{"compound": "TaNb2B2", "space_group": "P4/mbm", "system": "+4.5% biaxial strain in the (001) plane", "method": "r2SCAN", "strain normal to the (001) plane [%]": -2.677}
{"compound": "BaSr2Sn3O9", "space_group": "P4/mmm", "system": "+1.5% biaxial strain in the (001) plane", "method": "PBEsol", "strain normal to the (001) plane [%]": -0.787}
{"compound": "Hf4N3", "space_group": "I4/mmm", "system": "-1% biaxial strain in the (001) plane", "method": "r2SCAN", "strain normal to the (001) plane [%]": 0.701}
{"compound": "AgPb4O4Cl", "space_group": "P4/n", "system": "-1.5% biaxial strain in the (001) plane", "method": "rev-vdW-DF2", "strain normal to the (001) plane [%]": 0.796}